Calculated properties

We ran r2SCAN meta-GGA on Li2ZnAl2O5 (P21) and found that its static dielectric constant κ is 6.4.